Q: What does r²SCAN give for ordered Ta$_{1.25}$Nb$_{0.75}$O$_3$ [P1, no. 1]?
A: The ΔE$_f$ is -2.65 eV/atom.

Task: estimate the HSE06 result for the (10-11) facet of Ti$_2$Pt$_3$Zn$_2$ [R-3m, no. 166] (11.2 Å thick).
Answer: electron work function 3.22 eV

Q: What does r²SCAN give for the (010) facet of ScHfGe$_4$ [Amm2, no. 38] (5.7 Å thick) (remark: doubtful: the cells may differ in a second way, such as a distortion that only some of them made, so their differences needn't come from the stated change)?
A: The electron work function is 4.46 eV.

Q: What does r²SCAN give for neutral P on the Al site (P$_\text{Al}$) (3-fold site) in Al$_2$B$_2$P$_3$Sb [R3m, no. 160] (vs. pure elements, 32 atoms/cell)?
A: The formation energy is 2.75 eV.

Task: estimate the HSE06 result for the (101) facet of Sc$_3$RhNi$_2$ [P4/mmm, no. 123] (9.0 Å thick) (remark: doubtful).
Answer: mean density of states in a window of roughly ±0.2 eV centred on E$_F$ 0.439 states/eV per atom

Task: estimate the HSE06 result for PdSi$_2$P$_3$ [Imm2, no. 44].
Answer: mean density of states in a window of roughly ±0.4 eV centred on E$_F$ 0.095 states/eV per atom

Task: estimate the HSE06 result for an Au atom occupying a Co lattice site (Au$_\text{Co}$) in TaCoNiSi$_3$ [R3m, no. 160] (1 of 4 replaced) (remark: doubtful: it includes the strain energy of another functional's geometry).
Answer: substitution energy 2.21 eV

Task: estimate the PBEsol result for a neutral Ir vacancy in Fe2IrCo2NiGa2 [P-4m2] (32-atom cell).
Answer: mean outward relaxation of the nearest neighbours around the defect -0.070 Å and max. displacement of host atoms 0.143 Å

Task: estimate the PBEsol+DMFT result for Li$_2$RhGa [F-43m, no. 216].
Answer: largest local d moment surviving at long times in the paramagnet 0.010 μB, largest unscreened (instantaneous) d-shell local moment 1.087 μB and quasiparticle mass enhancement 1.055

Q: What does PBEsol give for AuCuSnBi [P3m1, no. 156]?
A: The lowest ω$_{opt}$(Γ) (< 0 if imaginary) is 74.39 cm^-1.

Task: estimate the HSE06 result for the (001) facet of Zr$_2$TiN$_2$ [C2/m, no. 12] (11.3 Å thick).
Answer: mean density of states in a window of roughly ±0.2 eV centred on E$_F$ 0.407 states/eV per atom

Q: What does r²SCAN give for a neutral interstitial O atom (O$_\text{i}$) in CoPdAs$_6$ [C2/m, no. 12] (supercell size: 32 atoms)?
A: The max. displacement of host atoms is 0.487 Å.

Task: estimate the TASK result for the (010) facet of Sc$_6$Sb$_3$AsSe$_2$ [C2/m, no. 12] (5.9 Å thick).
Answer: electron work function 3.33 eV

Q: What does PBEsol give for a sheet of RhPCl$_2$ (remark: doubtful)?
A: The EA is 4.94 eV.

Task: estimate the r2SCAN-L result for Zr$_2$Zn$_2$GaAl [P-6m2, no. 187].
Answer: calculated E$_{gap}$ 0.00 eV

Task: estimate the SevenNet-0 (machine-learned potential) result for the (11-20) surface of Au3Zn [P-6m2] (4.4 Å film).
Answer: specific surface energy 0.80 J/m²